Relaxed structures from a DFT study of Zn at the coincidence interface of Rh(111) with N-terminated TiN(111)

They can include metastable forms and reference structures, such as a clean host or a free molecule. Learned potentials proposed many of the starting structures, and made any amorphous part.

A periodic cell (N52Rh95Ti39Zn), relaxed in r2SCAN with the first 42 atoms held:
187
Lattice="10.7495 0 0 -5.3747 9.3093 0 -5.3747 3.1031 21.6533" pbc="T T T"
Ti 5.374 3.112 17.783
Ti -2.484 3.81 17.783
Ti 0.38 4.551 17.793
Ti 3.301 5.223 17.793
Ti -4.519 5.936 17.786
Ti -1.626 6.723 17.834
Ti 1.259 7.416 17.793
Ti -6.606 8.067 17.834
Ti -0.823 9.596 17.786
Ti -8.7 10.267 17.783
Ti -5.842 10.967 17.786
Ti -2.952 11.709 17.834
Ti -3.728 8.833 17.927
N 0.761 2.892 18.72
N 3.7 3.566 18.724
N -1.254 5.034 18.724
N 1.647 5.73 18.673
N -6.202 6.382 18.72
N -0.368 7.916 18.72
N 2.494 8.59 18.724
N -3.282 7.118 18.843
N -5.437 9.304 18.843
N -2.466 10.077 18.843
N -4.146 4.289 18.853
N 0.416 10.743 18.853
N -7.455 11.467 18.853
Rh -2.357 3.338 20.601
Rh 0.396 3.372 20.629
Rh 3.08 3.438 20.626
Rh -5.03 3.458 20.601
Rh -1.055 5.634 20.626
Rh -6.436 5.826 20.629
Rh -3.788 5.757 20.551
Rh -2.447 7.959 20.623
Rh 0.23 7.992 20.629
Rh -7.835 8.117 20.626
Rh -5.126 8.16 20.623
Rh -1.035 10.319 20.551
Rh -9.172 10.393 20.601
Rh -6.362 10.422 20.551
Rh -3.612 10.38 20.623
Rh 1.647 5.73 20.652
Rh 2.985 1.823 1.137
Rh 0.301 1.857 1.138
Rh 1.624 4.158 1.141
Rh -2.386 6.528 1.138
Rh 0.318 6.542 1.133
Rh 3.033 6.478 1.133
Rh 5.689 6.486 1.138
Rh -1.017 8.839 1.138
Rh 4.374 8.828 1.137
Rh 5.696 1.843 1.157
Rh 8.379 1.855 1.158
Rh 4.33 4.138 1.153
Rh -1.049 4.206 1.157
Rh 7.027 4.172 1.158
Rh -3.717 8.831 1.159
Rh 1.697 8.836 1.154
Rh -1.018 1.064 3.33
Rh 1.666 1.068 3.329
Rh 4.349 1.07 3.331
Rh 7.043 1.066 3.345
Rh -2.361 3.404 3.339
Rh 0.327 3.398 3.336
Rh 3.008 3.398 3.344
Rh 5.696 3.401 3.338
Rh -3.703 5.731 3.336
Rh -1.018 5.733 3.343
Rh 1.667 5.728 3.336
Rh 4.354 5.729 3.327
Rh 0.322 8.05 3.324
Rh 3.015 8.045 3.335
Rh -5.048 8.051 3.329
Rh -2.364 8.055 3.33
Rh -1.009 2.617 5.512
Rh 1.674 2.616 5.532
Rh 4.359 2.623 5.52
Rh 7.05 2.618 5.536
Rh -2.359 4.944 5.541
Rh 0.33 4.943 5.526
Rh 3.026 4.945 5.527
Rh 5.713 4.946 5.525
Rh -3.696 7.276 5.539
Rh -1.013 7.282 5.535
Rh 1.671 7.273 5.511
Rh 4.366 7.276 5.533
Rh -5.042 9.6 5.536
Rh -2.353 9.605 5.541
Rh 0.329 9.612 5.527
Rh 3.018 9.607 5.531
Rh 0.362 1.819 7.724
Rh 8.419 1.82 7.708
Rh 3.05 1.859 7.737
Rh 5.696 1.865 7.735
Rh -0.979 4.135 7.715
Rh -3.653 4.184 7.737
Rh 1.696 4.17 7.712
Rh 4.391 4.199 7.712
Rh -5.022 6.517 7.727
Rh -2.333 6.492 7.731
Rh 0.337 6.49 7.708
Rh 3.014 6.505 7.71
Rh -3.687 8.828 7.708
Rh -1.022 8.836 7.741
Rh 1.644 8.814 7.694
Rh 4.354 8.814 7.72
Zn 1.662 10.356 9.822
Rh -2.292 3.277 9.904
Rh 0.42 3.328 9.89
Rh 3.119 3.448 9.887
Rh 5.8 3.496 9.913
Rh -0.981 5.621 9.894
Rh 1.682 5.723 9.868
Rh 4.382 5.808 9.896
Rh -2.382 8.005 9.916
Rh 0.238 7.999 9.899
Rh -5.055 8.101 9.913
Rh 2.944 8.082 9.883
Rh -6.382 10.32 9.941
Rh -3.595 10.369 9.919
Rh -3.632 5.704 9.965
Rh -0.909 10.444 10.021
N -2.083 2.155 11.68
N -4.192 4.345 11.69
N -3.325 7.172 11.66
N -5.4 9.305 11.665
N -2.523 10.016 11.685
N 0.362 10.715 11.697
N 0.779 2.875 11.8
N 3.646 3.555 11.812
N -1.273 5.077 11.797
N 1.634 5.734 11.845
N 4.533 6.433 11.793
N -0.426 7.889 11.796
N 2.485 8.594 11.783
Ti 6.985 2.642 12.629
Ti 4.091 1.867 12.725
Ti -0.879 3.388 12.677
Ti 2.015 4.051 12.731
Ti 4.899 4.749 12.699
Ti -2.952 5.523 12.742
Ti -0.023 6.232 12.729
Ti 2.895 6.93 12.717
Ti -4.987 7.655 12.736
Ti -2.106 8.346 12.741
Ti 0.83 9.06 12.702
Ti -7.023 9.811 12.717
Ti -4.157 10.506 12.731
N 5.354 3.103 14.033
N -2.51 3.821 14.024
N 2.043 10.277 14.032
N 2.45 2.38 14.072
N 0.385 4.537 14.083
N 3.288 5.256 14.085
N -4.564 5.981 14.058
N -1.682 6.696 14.069
N 1.22 7.409 14.083
N -6.627 8.123 14.061
N -3.744 8.835 14.061
N -0.861 9.556 14.058
N -5.811 10.974 14.052
Ti -4.155 4.288 15.242
Ti 0.409 10.75 15.239
Ti -7.472 11.474 15.235
Ti 0.785 2.853 15.263
Ti 3.707 3.557 15.26
Ti -1.285 5.025 15.256
Ti 1.638 5.737 15.258
Ti -6.195 6.438 15.261
Ti -3.323 7.18 15.291
Ti -0.437 7.905 15.266
Ti 2.484 8.618 15.258
Ti -5.385 9.3 15.285
Ti -2.518 10.024 15.287
N 2.048 4.057 16.434
N -0.018 6.213 16.435
N 2.884 6.927 16.433
N -3.736 2.629 16.463
N -0.854 3.341 16.454
N 4.954 4.769 16.453
N -2.914 5.486 16.467
N -4.969 7.647 16.498
N -2.091 8.362 16.5
N 0.815 9.085 16.453
N -7.048 9.799 16.465
N -4.151 10.497 16.497
N -1.248 11.222 16.467

A periodic cell (N52Rh95Ti39Zn), relaxed in r2SCAN with the first 42 atoms held:
187
Lattice="10.7495 0 0 -5.3747 9.3093 0 -5.3747 3.1031 21.6533" pbc="T T T"
Ti 5.374 3.112 17.783
Ti -2.484 3.81 17.783
Ti 0.38 4.551 17.793
Ti 3.301 5.223 17.793
Ti -4.519 5.936 17.786
Ti -1.626 6.723 17.834
Ti 1.259 7.416 17.793
Ti -6.606 8.067 17.834
Ti -0.823 9.596 17.786
Ti -8.7 10.267 17.783
Ti -5.842 10.967 17.786
Ti -2.952 11.709 17.834
Ti -3.728 8.833 17.927
N 0.761 2.892 18.72
N 3.7 3.566 18.724
N -1.254 5.034 18.724
N 1.647 5.73 18.673
N -6.202 6.382 18.72
N -0.368 7.916 18.72
N 2.494 8.59 18.724
N -3.282 7.118 18.843
N -5.437 9.304 18.843
N -2.466 10.077 18.843
N -4.146 4.289 18.853
N 0.416 10.743 18.853
N -7.455 11.467 18.853
Rh -2.357 3.338 20.601
Rh 0.396 3.372 20.629
Rh 3.08 3.438 20.626
Rh -5.03 3.458 20.601
Rh -1.055 5.634 20.626
Rh -6.436 5.826 20.629
Rh -3.788 5.757 20.551
Rh -2.447 7.959 20.623
Rh 0.23 7.992 20.629
Rh -7.835 8.117 20.626
Rh -5.126 8.16 20.623
Rh -1.035 10.319 20.551
Rh -9.172 10.393 20.601
Rh -6.362 10.422 20.551
Rh -3.612 10.38 20.623
Rh 1.647 5.73 20.652
Rh 2.976 1.82 1.138
Rh 0.288 1.853 1.137
Rh 1.61 4.154 1.134
Rh -2.398 6.525 1.137
Rh 0.306 6.54 1.131
Rh 3.023 6.473 1.132
Rh 5.678 6.482 1.137
Rh -1.027 8.837 1.138
Rh 4.364 8.824 1.136
Rh 5.685 1.837 1.163
Rh 8.366 1.851 1.159
Rh 4.322 4.132 1.157
Rh -1.065 4.202 1.154
Rh 7.014 4.167 1.16
Rh -3.729 8.828 1.159
Rh 1.685 8.832 1.154
Rh -1.038 1.059 3.331
Rh 1.642 1.065 3.326
Rh 4.328 1.066 3.338
Rh 7.026 1.057 3.349
Rh -2.378 3.396 3.343
Rh 0.306 3.394 3.33
Rh 2.98 3.393 3.342
Rh -3.722 5.724 3.331
Rh -1.036 5.725 3.34
Rh 1.646 5.719 3.33
Rh 4.33 5.72 3.323
Rh -5.069 8.045 3.33
Rh -2.383 8.048 3.324
Rh 0.303 8.041 3.324
Rh 2.994 8.037 3.336
Rh 5.675 3.396 3.352
Rh -1.045 2.599 5.529
Rh 1.642 2.603 5.534
Rh 4.336 2.607 5.54
Rh 7.021 2.608 5.538
Rh -2.386 4.933 5.536
Rh 0.299 4.933 5.524
Rh 2.995 4.936 5.523
Rh 5.685 4.933 5.518
Rh -3.724 7.268 5.529
Rh -1.042 7.274 5.528
Rh 1.646 7.273 5.521
Rh 4.34 7.266 5.526
Rh -5.074 9.587 5.537
Rh -2.382 9.598 5.522
Rh 0.299 9.601 5.525
Rh 2.985 9.598 5.53
Rh 0.316 1.794 7.732
Rh 2.985 1.845 7.725
Rh 8.373 1.777 7.748
Rh 5.647 1.851 7.74
Rh -1.02 4.121 7.715
Rh 1.653 4.16 7.709
Rh 4.351 4.198 7.714
Rh 7.064 4.16 7.729
Rh -2.376 6.475 7.723
Rh 0.299 6.479 7.705
Rh 2.988 6.492 7.703
Rh 5.697 6.488 7.69
Rh -3.732 8.805 7.703
Rh -1.081 8.812 7.727
Rh 1.608 8.809 7.707
Rh 4.323 8.8 7.73
Rh -2.32 3.261 9.909
Rh 0.376 3.317 9.893
Rh 3.062 3.447 9.892
Rh 5.738 3.476 9.887
Rh -1.021 5.612 9.887
Rh 1.652 5.71 9.865
Rh 4.357 5.832 9.883
Zn -5.073 8.05 9.875
Rh -2.431 7.967 9.907
Rh 0.212 8.002 9.894
Rh 2.865 8.062 9.881
Rh -3.663 10.354 9.92
Rh 1.527 10.36 9.907
Rh -3.654 5.653 9.954
Rh -6.42 10.27 10.008
Rh -1.062 10.423 9.952
N -2.022 2.172 11.692
N -4.177 4.359 11.673
N -3.339 7.196 11.676
N -5.386 9.309 11.697
N -2.501 10.037 11.669
N 0.388 10.706 11.684
N 0.796 2.881 11.8
N 3.663 3.559 11.799
N -1.256 5.089 11.802
N 1.649 5.741 11.844
N 4.572 6.465 11.789
N -0.409 7.904 11.796
N 2.533 8.585 11.791
Ti 7.019 2.644 12.6
Ti 4.117 1.875 12.725
Ti -0.854 3.407 12.694
Ti 2.034 4.054 12.726
Ti 4.915 4.76 12.68
Ti -2.939 5.543 12.723
Ti -0.006 6.248 12.727
Ti 2.92 6.925 12.713
Ti -2.084 8.358 12.733
Ti 0.867 9.072 12.689
Ti -6.999 9.821 12.745
Ti -4.139 10.514 12.729
Ti -4.97 7.67 12.796
N 5.374 3.112 14.019
N -2.497 3.828 14.024
N 2.058 10.284 14.024
N 2.47 2.387 14.068
N 0.401 4.546 14.086
N 3.306 5.261 14.08
N -4.549 5.984 14.059
N -1.672 6.704 14.065
N 1.235 7.414 14.083
N -6.617 8.132 14.074
N -3.726 8.85 14.066
N -0.843 9.56 14.054
N -5.792 10.985 14.063
Ti -4.148 4.297 15.226
Ti 0.422 10.755 15.232
Ti -7.466 11.483 15.238
Ti 0.797 2.86 15.265
Ti 3.719 3.561 15.257
Ti -1.274 5.035 15.258
Ti 1.648 5.739 15.256
Ti -6.186 6.442 15.267
Ti -3.309 7.188 15.295
Ti -0.425 7.913 15.262
Ti 2.497 8.617 15.256
Ti -5.372 9.309 15.297
Ti -2.507 10.03 15.284
N 2.058 4.06 16.433
N -0.01 6.218 16.434
N 2.89 6.929 16.436
N -3.73 2.633 16.46
N -0.848 3.347 16.453
N 4.962 4.771 16.453
N -2.907 5.489 16.466
N -4.961 7.651 16.503
N -2.081 8.366 16.5
N 0.82 9.09 16.452
N -7.043 9.803 16.467
N -4.142 10.502 16.5
N -1.238 11.226 16.464

A periodic cell (N52Rh95Ti39Zn), relaxed in r2SCAN with the first 42 atoms held:
187
Lattice="10.7495 0 0 -5.3747 9.3093 0 -5.3747 3.1031 21.6533" pbc="T T T"
Ti 5.374 3.112 17.783
Ti -2.484 3.81 17.783
Ti 0.38 4.551 17.793
Ti 3.301 5.223 17.793
Ti -4.519 5.936 17.786
Ti -1.626 6.723 17.834
Ti 1.259 7.416 17.793
Ti -6.606 8.067 17.834
Ti -0.823 9.596 17.786
Ti -8.7 10.267 17.783
Ti -5.842 10.967 17.786
Ti -2.952 11.709 17.834
Ti -3.728 8.833 17.927
N 0.761 2.892 18.72
N 3.7 3.566 18.724
N -1.254 5.034 18.724
N 1.647 5.73 18.673
N -6.202 6.382 18.72
N -0.368 7.916 18.72
N 2.494 8.59 18.724
N -3.282 7.118 18.843
N -5.437 9.304 18.843
N -2.466 10.077 18.843
N -4.146 4.289 18.853
N 0.416 10.743 18.853
N -7.455 11.467 18.853
Rh -2.357 3.338 20.601
Rh 0.396 3.372 20.629
Rh 3.08 3.438 20.626
Rh -5.03 3.458 20.601
Rh -1.055 5.634 20.626
Rh -6.436 5.826 20.629
Rh -3.788 5.757 20.551
Rh -2.447 7.959 20.623
Rh 0.23 7.992 20.629
Rh -7.835 8.117 20.626
Rh -5.126 8.16 20.623
Rh -1.035 10.319 20.551
Rh -9.172 10.393 20.601
Rh -6.362 10.422 20.551
Rh -3.612 10.38 20.623
Rh 1.647 5.73 20.652
Rh 2.972 1.823 1.135
Rh 0.285 1.857 1.137
Rh 1.606 4.159 1.134
Rh -2.4 6.527 1.136
Rh 0.303 6.542 1.13
Rh 3.021 6.479 1.132
Rh 5.677 6.486 1.137
Rh -1.029 8.84 1.136
Rh 4.361 8.828 1.137
Rh 5.682 1.843 1.157
Rh 8.366 1.856 1.159
Rh 4.317 4.138 1.153
Rh -1.067 4.207 1.157
Rh 7.014 4.172 1.159
Rh -3.731 8.831 1.157
Rh 1.685 8.836 1.153
Rh -1.043 1.061 3.336
Rh 1.641 1.068 3.323
Rh 4.325 1.073 3.333
Rh 7.018 1.063 3.34
Rh 0.303 3.397 3.332
Rh 2.979 3.402 3.332
Rh 5.669 3.402 3.335
Rh -3.726 5.732 3.333
Rh -1.04 5.731 3.34
Rh 1.644 5.728 3.328
Rh 4.328 5.73 3.326
Rh 0.301 8.049 3.321
Rh 2.99 8.046 3.34
Rh -5.074 8.052 3.328
Rh -2.388 8.055 3.322
Rh -2.385 3.397 3.35
Rh -1.049 2.612 5.527
Rh 1.632 2.619 5.515
Rh 4.333 2.621 5.522
Rh 7.021 2.624 5.524
Rh -2.391 4.944 5.535
Rh 0.294 4.941 5.521
Rh 2.989 4.947 5.52
Rh 5.681 4.949 5.52
Rh -3.728 7.278 5.535
Rh -1.047 7.271 5.513
Rh 1.639 7.28 5.521
Rh 4.335 7.277 5.532
Rh -5.075 9.601 5.539
Rh -2.388 9.603 5.528
Rh 0.293 9.61 5.52
Rh 2.983 9.606 5.543
Rh 0.32 1.814 7.736
Rh 8.346 1.8 7.746
Rh 2.984 1.867 7.696
Rh 5.65 1.881 7.704
Rh -1.02 4.129 7.717
Rh -3.693 4.183 7.725
Rh 1.649 4.169 7.705
Rh 4.341 4.211 7.703
Rh -2.372 6.486 7.718
Rh 0.292 6.488 7.7
Rh 2.976 6.509 7.707
Rh 5.692 6.53 7.726
Rh -3.723 8.832 7.71
Rh -1.072 8.822 7.708
Rh 1.592 8.83 7.716
Rh 4.315 8.824 7.731
Rh -2.359 3.278 9.903
Rh 0.39 3.324 9.889
Rh 3.078 3.46 9.874
Rh 5.72 3.511 9.878
Rh -1.032 5.618 9.888
Rh -3.68 5.681 9.937
Rh 1.64 5.719 9.868
Rh 4.346 5.826 9.892
Rh -2.441 7.962 9.919
Rh 0.205 7.987 9.877
Rh -5.097 8.126 9.918
Rh 2.885 8.094 9.886
Rh -3.611 10.36 9.945
Zn -1.085 10.364 9.856
Rh 1.429 10.378 9.943
Rh -6.475 10.342 9.96
N -2.017 2.158 11.679
N -4.168 4.34 11.687
N -3.308 7.185 11.682
N -5.375 9.302 11.671
N -2.499 10.04 11.714
N 0.382 10.719 11.725
N 0.801 2.874 11.797
N 3.673 3.535 11.797
N -1.253 5.082 11.8
N 1.647 5.734 11.845
N 4.545 6.429 11.792
N -0.407 7.914 11.791
N 2.529 8.582 11.795
Ti 7.031 2.634 12.601
Ti -0.848 3.399 12.689
Ti 2.041 4.047 12.721
Ti 4.921 4.741 12.681
Ti -2.935 5.536 12.735
Ti -0.007 6.246 12.723
Ti 2.91 6.921 12.725
Ti -4.973 7.653 12.737
Ti -2.08 8.359 12.738
Ti 0.866 9.071 12.684
Ti -6.987 9.807 12.736
Ti -4.132 10.505 12.73
Ti 4.122 1.87 12.768
N 5.378 3.106 14.031
N -2.493 3.82 14.023
N 2.066 10.278 14.031
N 2.463 2.381 14.076
N 0.403 4.542 14.083
N 3.304 5.251 14.082
N -4.549 5.98 14.056
N -1.67 6.7 14.067
N 1.235 7.411 14.083
N -6.609 8.122 14.067
N -3.731 8.837 14.068
N -0.841 9.553 14.068
N -5.794 10.978 14.062
Ti -4.146 4.285 15.23
Ti 0.427 10.749 15.242
Ti -7.458 11.475 15.239
Ti 0.8 2.852 15.26
Ti 3.72 3.559 15.264
Ti -1.273 5.028 15.26
Ti 1.647 5.731 15.258
Ti -6.184 6.437 15.259
Ti -3.31 7.178 15.295
Ti -0.423 7.908 15.262
Ti 2.497 8.613 15.261
Ti -5.372 9.298 15.292
Ti -2.506 10.026 15.296
N 2.057 4.058 16.435
N -0.009 6.213 16.435
N 2.892 6.925 16.434
N -3.727 2.63 16.463
N -0.846 3.343 16.454
N 4.963 4.769 16.454
N -2.905 5.486 16.467
N -4.961 7.646 16.5
N -2.083 8.361 16.501
N 0.824 9.085 16.455
N -7.04 9.799 16.466
N -4.143 10.496 16.501
N -1.238 11.221 16.468

A periodic cell (N52Rh95Ti39Zn), relaxed in r2SCAN with the first 42 atoms held:
187
Lattice="10.7495 0 0 -5.3747 9.3093 0 -5.3747 3.1031 21.6533" pbc="T T T"
Ti 5.374 3.112 17.783
Ti -2.484 3.81 17.783
Ti 0.38 4.551 17.793
Ti 3.301 5.223 17.793
Ti -4.519 5.936 17.786
Ti -1.626 6.723 17.834
Ti 1.259 7.416 17.793
Ti -6.606 8.067 17.834
Ti -0.823 9.596 17.786
Ti -8.7 10.267 17.783
Ti -5.842 10.967 17.786
Ti -2.952 11.709 17.834
Ti -3.728 8.833 17.927
N 0.761 2.892 18.72
N 3.7 3.566 18.724
N -1.254 5.034 18.724
N 1.647 5.73 18.673
N -6.202 6.382 18.72
N -0.368 7.916 18.72
N 2.494 8.59 18.724
N -3.282 7.118 18.843
N -5.437 9.304 18.843
N -2.466 10.077 18.843
N -4.146 4.289 18.853
N 0.416 10.743 18.853
N -7.455 11.467 18.853
Rh -2.357 3.338 20.601
Rh 0.396 3.372 20.629
Rh 3.08 3.438 20.626
Rh -5.03 3.458 20.601
Rh -1.055 5.634 20.626
Rh -6.436 5.826 20.629
Rh -3.788 5.757 20.551
Rh -2.447 7.959 20.623
Rh 0.23 7.992 20.629
Rh -7.835 8.117 20.626
Rh -5.126 8.16 20.623
Rh -1.035 10.319 20.551
Rh -9.172 10.393 20.601
Rh -6.362 10.422 20.551
Rh -3.612 10.38 20.623
Rh 1.647 5.73 20.652
Rh 2.971 1.827 1.136
Rh 0.288 1.859 1.136
Rh 1.608 4.162 1.134
Rh -2.398 6.532 1.135
Rh 0.306 6.547 1.133
Rh 3.022 6.481 1.133
Rh 5.676 6.489 1.135
Rh -1.029 8.841 1.137
Rh 4.362 8.829 1.136
Rh 5.679 1.844 1.164
Rh 8.37 1.855 1.164
Rh 4.317 4.141 1.155
Rh -1.064 4.211 1.154
Rh 7.014 4.179 1.164
Rh -3.73 8.834 1.163
Rh 1.685 8.837 1.155
Rh -1.041 1.072 3.328
Rh 1.644 1.073 3.331
Rh 4.329 1.077 3.328
Rh 7.021 1.07 3.343
Rh -2.381 3.408 3.343
Rh 0.306 3.405 3.33
Rh 2.981 3.403 3.343
Rh 5.67 3.405 3.342
Rh -3.726 5.734 3.328
Rh -1.039 5.739 3.343
Rh 1.645 5.731 3.332
Rh 4.331 5.734 3.329
Rh -5.069 8.057 3.331
Rh -2.388 8.062 3.331
Rh 0.301 8.053 3.329
Rh 2.994 8.051 3.343
Rh -1.049 2.618 5.523
Rh 1.639 2.613 5.537
Rh 4.335 2.621 5.535
Rh 7.019 2.627 5.538
Rh -2.394 4.953 5.536
Rh 0.295 4.95 5.525
Rh 2.995 4.951 5.525
Rh 5.687 4.953 5.523
Rh -3.728 7.282 5.538
Rh -1.052 7.294 5.537
Rh 1.645 7.289 5.525
Rh 4.347 7.284 5.537
Rh -5.075 9.607 5.538
Rh -2.388 9.611 5.538
Rh 0.297 9.62 5.523
Rh 2.991 9.617 5.536
Rh 0.309 1.833 7.726
Rh 8.361 1.809 7.734
Rh 2.987 1.873 7.727
Rh 5.639 1.877 7.733
Rh -3.691 4.2 7.733
Rh -1.019 4.152 7.714
Rh 1.65 4.181 7.71
Rh 4.345 4.216 7.714
Rh -2.368 6.497 7.728
Rh 0.299 6.503 7.711
Rh 2.985 6.511 7.71
Rh 5.691 6.524 7.727
Zn -3.729 8.835 7.744
Rh -1.062 8.837 7.726
Rh 1.608 8.828 7.715
Rh 4.316 8.825 7.727
Rh -2.328 3.295 9.899
Rh 0.381 3.346 9.897
Rh 3.059 3.471 9.896
Rh 5.74 3.509 9.897
Rh -1.018 5.636 9.897
Rh 1.645 5.731 9.866
Rh 4.343 5.83 9.898
Rh -2.422 8.008 9.916
Rh 0.21 8.019 9.898
Rh -5.102 8.117 9.916
Rh 2.894 8.085 9.897
Rh -6.459 10.339 9.948
Rh -3.668 10.38 9.917
Rh -1.066 10.444 9.947
Rh 1.52 10.391 9.9
Rh -3.667 5.72 9.953
N -2.022 2.159 11.683
N -4.176 4.34 11.682
N -3.32 7.174 11.662
N -5.37 9.311 11.663
N -2.493 10.018 11.663
N 0.389 10.695 11.685
N 0.794 2.875 11.8
N 3.663 3.542 11.802
N -1.257 5.079 11.802
N 1.646 5.731 11.849
N 4.544 6.421 11.8
N -0.399 7.897 11.801
N 2.534 8.572 11.803
Ti 7.022 2.628 12.598
Ti 4.117 1.86 12.728
Ti -0.853 3.396 12.689
Ti 2.033 4.044 12.728
Ti 4.918 4.734 12.689
Ti -2.94 5.525 12.73
Ti -0.008 6.24 12.729
Ti 2.913 6.91 12.729
Ti -4.973 7.652 12.732
Ti -2.084 8.348 12.732
Ti 0.873 9.064 12.69
Ti -6.988 9.806 12.729
Ti -4.131 10.502 12.731
N 5.375 3.1 14.024
N -2.496 3.818 14.023
N 2.062 10.276 14.024
N 2.47 2.376 14.066
N 0.401 4.536 14.088
N 3.303 5.249 14.088
N -4.551 5.978 14.055
N -1.67 6.695 14.066
N 1.236 7.405 14.088
N -6.609 8.121 14.067
N -3.728 8.833 14.058
N -0.843 9.549 14.056
N -5.789 10.973 14.056
Ti -4.146 4.282 15.233
Ti 0.422 10.748 15.233
Ti -7.461 11.472 15.233
Ti 0.798 2.849 15.264
Ti 3.719 3.553 15.259
Ti -1.274 5.025 15.259
Ti 1.647 5.73 15.262
Ti -6.183 6.436 15.263
Ti -3.31 7.18 15.287
Ti -0.425 7.907 15.263
Ti 2.496 8.613 15.259
Ti -5.369 9.298 15.287
Ti -2.505 10.023 15.287
N 2.058 4.054 16.435
N -0.011 6.212 16.435
N 2.893 6.925 16.435
N -3.728 2.627 16.46
N -0.847 3.34 16.453
N 4.963 4.767 16.453
N -2.907 5.484 16.465
N -4.96 7.644 16.499
N -2.082 8.36 16.499
N 0.823 9.084 16.453
N -7.04 9.797 16.465
N -4.142 10.495 16.499
N -1.239 11.22 16.465
